At the rev-vdW-DF2 level, monoclinic C2 Fe1 N2 O2 (C2/m) shows a mean distance from the O site to its first shell of neighbours of 1.235 Å.
At the DFT (PBEsol) level, monoclinic ordered Mg0.5Hg0.5O5 (C2/m) shows a mean distance from the O site to its first shell of neighbours of 1.972 Å.